K2Al2SO3 (R-3m) | SevenNet-0 (machine-learned potential) | single-crystal elastic constant C44: 16.70 GPa | VRH Poisson's ratio: 0.329 | polycrystalline longitudinal sound velocity: 6.671 km/s | transverse elastic wave velocity in the polycrystal: 3.370 km/s | Debye temperature from elastic constants: 413.8 K